[PBE0-D3(BJ)//ωB97X-D3(BJ)] complex between the products MoOCl₂ and HCl of the gas-phase MoOCl₃ + H abstraction reaction, triplet state (remark: not checked against measurements): enthalpy at 298 K relative to the separated reactants = -118.2 kJ/mol
[LDA] polar orthorhombic (Pca21) HfO₂ with Ca on 3.12% of the cation sites and compensating vacancies on 1.56% of the O sites, lattice-matched to the polar phase's (111) plane under -3% biaxial strain, own minimum-energy orientation, cation disorder from a single Hf₃₁CaO₆₃ SQS (remark: not checked against measurements): shortest edge of the pseudocubic cell = 4.944 Å, middle edge of the pseudocubic cell = 4.963 Å, longest edge of the pseudocubic cell = 5.120 Å
[ωB97M-V/SMD//B3LYP-D4] the aqueous cleavage of the Si-N bond of Si(OH)3-NHSiH3 (a cluster model of silicon nitride) by OH⁻ with N(CH3)4⁺, 3 further explicit waters, etchant at 1 mol/L, its parts already together, associative path (remark: this method missed its lab check): electronic energy of the reactant complex relative to the separated reactants = -85.5 kJ/mol, electronic energy of the first transition state relative to the separated reactants (Si-O forms) = -41.6 kJ/mol, electronic energy of the first intermediate relative to the separated reactants (adduct) = -82.1 kJ/mol, electronic energy of the second transition state relative to the separated reactants (H transfer) = -35.7 kJ/mol, electronic energy of the second intermediate relative to the separated reactants (adduct) = -49.1 kJ/mol, electronic energy of the third transition state relative to the separated reactants (Si-N breaks and H transfer) = -45.0 kJ/mol
[LDA] Hf₀.₅Zr₀.₅O₂ in the antipolar Pbca structure with a cation-site Ce doping level of 18.8%, stress-free, Hf₁₃Zr₁₃Ce₆O₆₄ SQS supercell, one configuration (remark: not checked against measurements): calculated band gap (counting any defect levels) = 2.1 eV
[optB88-vdW//rev-vdW-DF2] HCOOH* dissociation to CHOH* + O* on Cl/Mo(110) with 8.9 Cl atoms/nm², surface cell area 1.12 nm² (remark: the same calculation in rev-vdW-DF2 missed its lab check on clean surfaces' barriers; the layer rearranges into a higher form than its reference, and a lower one may exist; any barrier to entering the layer is left out): energy of the transition state relative to the gas-phase reactant = 0.29 eV
[HSE06] ordinary Al–O bond in the vicinity of the interface of amorphous Al₂O₃ on amorphous InGaZnO₄, 0.3 Å into the amorphous InGaZnO4 from interface 1, total charge 0, reaction: among the atoms of Al-O + H2, a step that breaks In-O, Zn-O, Zn-O and H-H and forms Zn-O, Zn-H, Zn-O and O-H (remark: one path at one site in one model; not checked against measurements): reaction energy (final less initial state) = 0.82 eV
[r²SCAN] interstitial molecular N₂ in amorphous In-Ga-Zn-O with In:Ga:Zn of 3:1:2, adjacent to a void, where the charge 0 state is an N₂ molecule with one N bound to In (2.56 Å) and one bound to no metal, Fermi energy at the conduction band edge, relative to gaseous N₂ (remark: a learned potential made the glass; not checked against measurements; without dispersion; one site in one model): formation energy (charge 0) = 1.10 eV
[r2SCAN+rVV10] Sn_6 cluster adsorbed on W(110), minimum-energy configuration found, non-reacted with the surface (remark: this method missed its lab check; a larger cell may hold a lower, longer shape): binding energy per atom against isolated adatoms (positive if bound) = 0.12 eV, energy to detach one atom as an isolated adatom = 0.08 eV, binding energy per atom against free atoms (positive if bound) = 4.81 eV, energy to split into adsorbed clusters of 4 and 2 atoms = -0.15 eV, energy to split into adsorbed clusters of 3 and 3 atoms = -0.12 eV
[r2SCAN-D4//PBE0-D3(BJ)] gas-phase reaction SnH → Sn + H (remark: spin-orbit coupling is treated only roughly): bond dissociation enthalpy at 298 K = 235.2 kJ/mol
[HSE06] Dy2O3 [Ia-3], interstitial Al: distance from the Al atom to its nearest neighbour, O (charge +3) = 1.74 Å, distance from the Al atom to its nearest neighbour, O (charge +2) = 1.73 Å, distance from the Al atom to its nearest neighbour, O (charge +1) = 1.83 Å, distance from the Al atom to its nearest neighbour, O (charge 0) = 1.85 Å, distance from the Al atom to its nearest neighbour, O (charge -1) = 1.81 Å
[DD-RSH-CAM + a hydrogenic model with r2SCAN's band mass] ordered Ge₀.₂₅Si₀.₇₅ [P4̄m2], potassium interstitial (Kᵢ), alloy with ordered site occupancies (remark: a lower state may be missing; this method missed its lab check): transition level above valence band (+1/0) = 0.87 eV, transition level below conduction band (+1/0) = 0.03 eV
[r2SCAN ΔSCF on r2SCAN+rVV10 geometries] amorphous Al₂O₃ surface with OH at an areal density of 7.2 nm⁻², Si atom (in I3Si; bonded to 3 I, and to O of the surface) of reacted SiI4 (split into I3Si (on O) and I (with no bond to the surface)), surface coverage 0.90 nm⁻² (remark: not checked against measurements; one small patch, and a learned potential made the glass; the surface is metastable, as it has a lower form; other products may be lower): core-level Si 2p3/2 binding-energy shift (relative to Si bonded to 4 I in gaseous SiI4) = -0.97 eV, initial-state part of the Si 2p3/2 shift (relative to Si bonded to 4 I in gaseous SiI4) = -0.43 eV, final-state (screening) part of the Si 2p3/2 shift (relative to Si bonded to 4 I in gaseous SiI4) = -0.54 eV
[LAK on r2SCAN geometries] In-Ga-Zn oxide (amorphous, 2:1:2 metal atomic ratio), Zn atom (bonded to 4 O; 3.97 Å from the defect) at interstitial H (charge +1; as a hydroxyl; nearest metals Zn at 2.4 Å, Zn at 2.5 Å, In at 2.8 Å, Ga at 3.0 Å and In at 3.1 Å) (remark: such values missed their lab check; a learned potential made the glass; the sign means little, as η is near 1): quadrupole coupling C_Q of ⁶⁷Zn = -27.9 MHz
[LAK on r2SCAN geometries] a-InGaO (In:Ga = 1:5), O atom (neighbours Ga at 1.89 Å (which has 4 O), Ga at 1.89 Å (4 O), Ga at 1.94 Å (3 O); 3.2 Å from the defect) at an O vacancy holding one H (charge 0; as H on metal; the missing O was bonded to 1 In and 2 Ga; nearest metals Ga at 1.8 Å, Ga at 2.0 Å, In at 2.1 Å, Ga at 3.6 Å and Ga at 3.6 Å) (remark: not checked against measurements; a learned potential made the glass; it may ionize in a larger cell; this form is never the stable one in HSE06): isotropic ¹⁷O hyperfine coupling = -91.0 MHz, principal ¹⁷O hyperfine value (smallest in size) = -83.0 MHz, principal ¹⁷O hyperfine value (middle in size) = -84.0 MHz, principal ¹⁷O hyperfine value (largest in size) = -105 MHz
[r2SCAN+rVV10] single Cd adatom on substrate-free graphene with a Stone-Wales defect, adsorption configuration, supercell of 72 atoms excluding the adatom (remark: the atom heals the defect): work function (on the atom's side) = 4.39 eV
[transition-state theory on r2SCAN+rVV10] Al/Al(111), single adatom at a B-type step with alternating Al and Si edge atoms (remark: this method missed its lab check on barriers; the added element's arrangement is assumed): rate per path of hopping along the step's foot (25 °C) = 500000 s⁻¹, rate per path of hopping along the step's foot (100 °C) = 1.2e+07 s⁻¹, rate per path of hopping along the step's foot (250 °C) = 4.5e+08 s⁻¹, rate per path of hopping along the step's foot (400 °C) = 3.4e+09 s⁻¹
[PBE0-D3(BJ)//ωB97X-D3(BJ)] gas-phase electron-impact dissociative ionization e + V(OH)₂ → V(OH)⁺ + OH + 2e (remark: not checked against measurements): thermochemical threshold energy at 0 K = 11.88 eV
[PBEsol ΔSCF on HSE06 geometries] HfO₂-on-silicon system with (001) substrate orientation, O atom (bonded to 1 H at 0.96 Å and 3 Hf at 2.13 to 2.64 Å; bonded to the added H; 2.9 Å into the amorphous HfO2 from the interface) at interstitial H (charge +1; 2.2 Å into the amorphous HfO2 from the interface) in a stack (remark: atoms' shifts narrowly missed their lab check; one small model of the interface): core-level O 1s binding-energy shift (relative to the mean line inside the amorphous HfO2 without the defect) = 1.57 eV, initial-state part of the O 1s shift (relative to the mean line inside the amorphous HfO2 without the defect) = 1.03 eV, final-state (screening) part of the O 1s shift (relative to the mean line inside the amorphous HfO2 without the defect) = 0.54 eV
[B2GP-PLYP-D3(BJ)//ωB97X-D3(BJ)] gas-phase electron-impact dissociative ionization e + WOF₄(AsH₃) → WOF₄⁺ + AsH₃ + 2e (remark: not checked against measurements): thermochemical threshold energy at 0 K = 13.58 eV
[harmonic transition-state theory on r2SCAN+rVV10//rev-vdW-DF2] reaction CNH* → NH* + C* on Si-terminated ZrSi2(021) (axes c < a < b) (remark: the same calculation in rev-vdW-DF2 missed its lab check on barriers): log10 of the forward rate constant in s⁻¹ (200 °C) = 3.6, log10 of the forward rate constant in s⁻¹ (300 °C) = 5.3, log10 of the forward rate constant in s⁻¹ (400 °C) = 6.5, log10 of the backward rate constant in s⁻¹ (300 °C, per site at unit coverages) = -8.7
[r²SCAN] In-Ga-Zn oxide (amorphous, 1:2:1 metal atomic ratio), O atom (bonded to 1 In, 1 Ga and 2 Zn; to 1 Ga and 2 Zn without the defect; 3.78 Å from the defect) at an O vacancy holding one H (charge -1; as H on metal; the missing O was bonded to 1 In, 2 Ga and 1 Zn; nearest metals Zn at 1.8 Å, In at 2.2 Å, Ga at 2.4 Å, Ga at 3.1 Å and Zn at 3.4 Å) (remark: not checked against measurements; a learned potential made the glass; it may ionize in a larger cell; metals trap two of the electrons, and in HSE06 such forms are almost never as stable as charge +1; without the cell's charged background, about 0.2 eV higher per unit of positive charge; with the core hole its sign may differ): initial-state O 1s binding-energy shift (relative to its element's mean in the defect-free film) = -0.04 eV, initial-state O 1s binding-energy shift (relative to the same atom without the defect) = 0.32 eV
[HSE06 on r2SCAN+rVV10 geometries] wurtzite-type AlN with gadolinium substituted on 8.33% of the cation sites, (0001) film with ε_xx = ε_yy = +2% in the film plane, one Al₄₄Gd₄N₄₈ SQS supercell, all dipoles reversed together via the layered hexagonal structure (remark: 4f levels left out): calculated band gap (at the transition state) = 3.6 eV
[r²SCAN] AlTiN₂ [I4₁/amd], migration of the lithium interstitial, alloy with ordered site occupancies (remark: not checked against measurements): migration barrier (along [001]) = 0.90 eV, migration barrier (in all three dimensions) = 1.36 eV, solution energy at the highest saddle (against bulk Li) = 5.39 eV
[dielectric-dependent range-separated hybrid r2SCAN] substitutional O on the S site in freestanding 1T-PtS₂ monolayer: most stable charge with Fermi level in mid gap = 0.00 e, highest stable charge = 1 e, lowest stable charge = -1 e
[HSE06] diamond cubic Si [Fd-3m], Ti on Si's site, charge -1, spin 1/2, about D2d symmetry, nucleus: Si with 3 Si at 2.33 to 2.34 Å and 1 Ti at 2.50 Å, 2.5 Å from the atom with the most spin, mean of 4 alike (remark: sensitive to the k-mesh; the isotropic part lacks core polarization): isotropic ²⁹Si hyperfine coupling a = 35.8 MHz, axial ²⁹Si hyperfine coupling b (A∥ = a + 2b) = 1.52 MHz
[r2SCAN-D4//ωB97X-D3(BJ)] gas-phase dissociative ionization e⁻ + PhNMe2 → C7H8N⁺ (SMILES C[N]c1ccccc1) + CH3 + 2 e⁻, parent molecule: N,N-dimethylaniline: thermochemical threshold energy at 0 K = 10.30 eV
[a collision-limit estimate on ωB97M-V//PBE0-D3(BJ)] gas-phase reaction AlMe2(OEt) → AlMe2 + OEt (remark: not checked against measurements): log10 of an upper bound on the high-pressure rate constant in s⁻¹ (200 °C) = -35.1, log10 of an upper bound on the high-pressure rate constant in s⁻¹ (300 °C) = -25.6, log10 of an upper bound on the high-pressure rate constant in s⁻¹ (400 °C) = -19.0
[rev-vdW-DF2] single Cr adatom on the adsorbate-free Ti-terminated TiN(111) face (remark: the same calculation in r2SCAN+rVV10 missed its lab check on barriers; the program warned about an electronic state): hopping diffusion barrier in the easiest direction = 0.119 eV
[PBEsol at r2SCAN's lattice] monoclinic Ga₂O₃, carbon substitutional on oxygen (CO), Cs-symmetric center with net charge 0 at a 3-coordinated oxygen position: bond length C-O (at the defect) = 1.571 Å
[scalar-relativistic MP2] sulfur–barium neutral-atom pair in isolation, energy: CM frame, scattering: classical, potential: repulsive part, state: lowest found (remark: not checked against measurements): momentum-transfer cross section (at 100 eV) = 4.81 Å², momentum-transfer cross section (at 300 eV) = 2.84 Å², momentum-transfer cross section (at 1000 eV) = 1.38 Å²
[HSE06 on r2SCAN geometries] amorphous In-Ga-Zn oxide (In:Ga:Zn = 2:1:1), Zn atom (bonded to 4 O; 3.57 Å from the defect) at an O vacancy holding one H (charge +1; as H on metal; the missing O was bonded to 1 In and 2 Ga; nearest metals In at 1.9 Å, Ga at 2.4 Å, Ga at 2.7 Å, Zn at 3.2 Å and Zn at 3.3 Å) (remark: such values missed their lab check; a learned potential made the glass; the sign means little, as η is near 1): quadrupole coupling C_Q of ⁶⁷Zn = -21.7 MHz
[HSE06-D3(BJ)//r2SCAN+rVV10] a-HfO₂ slab with 6.7 surface OH per nm², reaction HfCl4 → HfCl3* + Cl* at a full inhibitor layer of benzenethiol (bound by PhSH + OH* → C6H5S* + H2O; 4.2 per nm²), 1.19 nm² supercell (remark: not checked against measurements; one patch of a glass that a learned potential made): transition-state energy (relative to the separated reactants) = 0.17 eV, activation barrier (from the adsorbed state) = 0.93 eV, shift of the transition-state energy by the inhibitor (inhibited less uninhibited surface, each at its best site) = 2.53 eV, reaction energy (from the separated reactants to the adsorbed products) = -0.09 eV